Calculated properties

| Crystal | Symmetry | System | experiment | Theory | Remark | Magnetic moment per atom [Bohr magnetons per atom] |
|---|---|---|---|---|---|---|
| rutile-type chromium dioxide | - | initial symmetry Pnnm | saturation moment per atom 0.69 μB (low-temperature saturation value) | PBEsol | - | 0.7 |
| CrVS$_{4}$ | No. 187 | under biaxial strain of -1.5% in the (0001) plane | - | LDA (VWN) | - | 0.0 |
| CdMnSe$_{2}$ | No. 8 | +2.25% strain along [001], no Poisson relaxation | - | LDA | - | 0.0 |
| grattarolaite (Fe$_{3}$PO$_{7}$) | No. 160 | under biaxial strain of -1.5% in the (0001) plane | - | PBEsol | not the ground state | 1.4 |
| Na$_{2}$FeGeO$_{4}$ | No. 31 | - | - | r2SCAN | - | 0.5 |
| W$_{3}$VS$_{8}$ | No. 187 | under biaxial strain of -2.25% in the (0001) plane | - | LDA | - | 0.0 |
| MnZnAl4Te8 | C2 | +0.5% biaxial strain in the (001) plane | - | PBEsol | - | 0.4 |
| Co$_{2}$RuO$_{4}$ | No. 74 | uniaxially strained by -1% along [010] | - | PBE | - | 0.4 |
| Mn$_{2}$Ni$_{4}$HgSi | No. 166 | - | - | MS2 | - | 1.1 |
| MnFeNi$_{6}$ | No. 123 | - | - | LDA | - | 1.2 |
| MnCoPdNi | No. 47 | under biaxial strain of -1% in the (001) plane | - | LDA | - | 1.2 |
| Cr$_{8}$TlO$_{13}$ | No. 148 | - | - | PBE+U | - | 1.0 |
| Mn$_{2}$Fe$_{2}$CoNi$_{3}$ | No. 99 | at 20 GPa | - | PBEsol | doubtful | 0.8 |
| L11 CoPt | No. 166 | - | CoPt (CuAu type, P4/mmm): saturation moment per atom 1 μB (0 K, ordered state) | PBEsol | - | 1.1 |
| BiVSe$_{4}$ | No. 10 | - | - | LDA | - | 0.0 |
| CrZnSe$_{2}$ | No. 156 | - | - | PBE | - | 1.0 |